{"formula": "Nb (niobium)", "xc": "DFT (LDA)", "density of states within about 0.4 eV of the Fermi energy [states/eV per atom]": 1.381}
{"formula": "Ag2 F7 Mg1 Sc1", "sg": "Imm2", "case": "bromine-for-fluorine substitution (BrF) (site 1 of 6), 1 of 28 replaced", "xc": "hybrid DFT (HSE06)", "substitutional energy [eV]": 2.54}